Computed values

At the PBE0-D3(BJ) on r2SCAN+rVV10 geometries level, one N2 molecule in vitreous TiO₂ (remark: not checked against measurements; a learned potential made the glass) shows an incorporation energy at the lowest-energy site (relative to the isolated gas species, negative if bound, median of 5 supercells) of 1.07 eV.
According to rev-vdW-DF2 on r2SCAN+rVV10 geometries, one N2 molecule in borosilicate glass (BSG) with 4 B atoms per 15 Si atoms (Si₃₀B₈O₇₂ cell) (remark: not checked against measurements; the glass is a bond-switching model) has an incorporation energy at the lowest-energy site (relative to the isolated gas species, negative if bound, median of 5 supercells) of -0.29 eV.
At the r2SCAN+rVV10 level, one N2 molecule in amorphous SiOₓ with x = 1.5 (modelled as Si44O66) (remark: not checked against measurements; the glass is a bond-switching model; in some cells a lower site may be missing) shows an incorporation energy at the lowest-energy site (relative to the isolated gas species, negative if bound, median of 5 supercells) of -0.30 eV and a ZPE-corrected solution energy at the most stable site (relative to the free gas, negative if bound, median of 5 cells) of -0.27 eV.
At the r2SCAN on r2SCAN+rVV10 geometries level, one CO molecule in vitreous GeSe₂ (remark: not checked against measurements; a learned potential made the glass; in some cells counted from a lower form of the glass) shows an incorporation energy at the lowest-energy site (relative to the isolated gas species, negative if bound, median of 5 supercells) of -0.06 eV.
At the r2SCAN on r2SCAN+rVV10 geometries level, one He atom in amorphous Na2Si2O5 (remark: not checked against measurements; a learned potential made the glass) shows an incorporation energy at the lowest-energy site (relative to the isolated gas species, negative if bound, median of 5 supercells) of 0.02 eV.